DFT results

When Rb2NiF5 (P4/mmm) (ferromagnetic (001) sheets with alternating magnetization) is calculated with PBEsol, the net magnetic moment μ is 0.00 μB/atom. We ran DD-r2SCANH on SrCaGeO4 (Cmcm) and found that its calculated band gap Eg is 5.86 eV. We ran PBEsol on Ga4AlB3P8 (Pmm2) and found that its average volume per atom is 16.7 A^3/atom. We ran r²SCAN on InAl5As3Bi3 (P3m1) and found that its bulk modulus B is 54 GPa. We ran PBEsol on Y3ScO6 (R-3) (under biaxial strain of +0.75% in the (10-10) plane) (remark: doubtful) and found that its directional harmonic mean hole mass ⟨1/mh*⟩⁻¹ is 1.586 m_e. We ran PBEsol on PtPdCuGa (P4mm) and found that its calculated band gap Eg is 0.00 eV. When CClN (I4mm) is calculated with HSE06+D3, the electron effective mass is 1.00 m_e. We ran optB88-vdW on NaLi2LaBi2 (P-3m1) (remark: without LO-TO splitting) and found that its highest phonon wavenumber at q = 0 (without LO–TO splitting) is 334 cm-1. We ran rigid-ion Morse (force field) on Ba3MnO4 (R-3c) (remark: doubtful: it relaxed to a cell whose proportions differ from the given one's by over 8%) and found that its bulk modulus B is 57 GPa. When Pd3AuSn6 (R-3m) is calculated with PET-OMat-S (machine-learned potential), the arithmetic mean of the Voigt and Reuss shear moduli is 16.42 GPa, the isotropic Young's modulus in the Voigt–Reuss–Hill (VRH) scheme is 46.00 GPa, the C11 is 93.19 GPa, the C12 is 75.63 GPa, the C13 is 59.44 GPa and the C33 is 121.9 GPa. We ran r²SCAN on Ni2Cu2InSn (P-6m2) and found that its average volume per atom is 14.2 A^3/atom. We ran MACE-MPA-0 (machine-learned potential) on Ba2ZnAsBi (Cmc21) and found that its arithmetic mean of the Voigt and Reuss shear moduli is 14.33 GPa, its isotropic Young's modulus in the Voigt–Reuss–Hill (VRH) scheme is 36.13 GPa, its ν (Hill average) is 0.261, its polycrystalline longitudinal sound velocity is 2.762 km/s, its vt (polycrystal) is 1.572 km/s and its θD^el is 157.9 K. We ran PBEsol+D3(BJ) on Al2SeSCl2 (Pm) (remark: doubtful) and found that its electron effective mass is 0.36 m_e. We ran r²SCAN on Zn3Ga3Si2TaO14 (P321) and found that its average volume per atom is 11.1 A^3/atom. We ran PBEsol on CoMn2VO6 (R3) (remark: doubtful) and found that its density is 5.618 g/cm3, its ⟨dNN⟩ is 1.883 angstrom, its unit-cell parameter a is 4.836 angstrom, its unit-cell parameter c is 13.82 angstrom and its V-site bond length averaged over the 6 nearest neighbours is 1.930 angstrom. When Cd2InVAs4 (I-4) is calculated with HSE06 (remark: doubtful: the k-points may have missed a band edge, or a crossing of bands), the calculated direct band gap is 0.987 eV.